Computed values

- triclinic KBa$_{7}$Sr$_{7}$GdO$_{32}$ (P1): r2SCAN (remark: the magnetic order is undecided) magnetic moment 0.15 μB/atom
- tetragonal SnPt$_{4}$ (I4/m): r2SCAN atomic volume 16.2 A^3/atom
- trigonal Mo$_{7}$Li$_{5}$Si$_{4}$N$_{18}$ (P3m1): r2SCAN (remark: the magnetic order is undecided) magnetic moment 0.03 μB/atom
- CaGeAs (P21/m): r2SCAN+rVV10 atomic volume 24.3 A^3/atom
- tetragonal Zr$_{5}$Ge$_{3}$O$_{16}$ (I$\bar{4}$): r2SCAN magnetic moment 0.00 μB/atom
- Fe12SiO(OH)26 (Cm): r2SCAN+U+rVV10 volumetric mass density 2.65 g/cm^3, E$_{compound}$ − E$_{competing}$ phases 51 meV/atom
- tetragonal Sn$_{2}$Zn$_{3}$Na$_{2}$S$_{8}$ (P$\bar{4}$): derived from HSE06, and from the study of doping limits (r2SCAN, against HSE06's band edges) doping-limit window width 0.96 eV
- SnF3 (R-3): r2SCAN ion-clamped dielectric constant (r²SCAN) 2.62
- tetragonal BeB$_{2}$O$_{4}$ (I$\bar{4}$): HSE06 computed energy gap 8.76 eV
- monoclinic SnGa$_{8}$Mg$_{7}$Se$_{12}$S$_{8}$ (Pc): HSE06+D3 computed energy gap 0.65 eV
- trigonal Ga$_{23}$Ge$_{2}$As$_{23}$ (P3m1): r2SCAN heat of formation -0.41 eV/atom
- orthorhombic Mo$_{3}$N$_{5}$ (Cmcm), (001) surface: r2SCAN+rVV10 (remark: perhaps lowered by a distortion) γ$_{surf}$ 1.26 J/m²
- LaZr2N4 (Pnma), neutral N vacancy: r2SCAN net magnetic moment of the vacancy supercell relative to the pristine supercell -9.42 Bohr magnetons
- Pt4Br7F9 (Pm): rev-vdW-DF2 heat of formation -0.91 eV/atom
- trigonal Nb$_{2}$Ti$_{2}$Mg$_{5}$C$_{3}$O$_{6}$ (P$\bar{3}$m1): r2SCAN bulk modulus B 203 GPa
- Y2Zr2O7 (Fd-3m): r2SCAN+rVV10 magnetic moment 0.00 μB/atom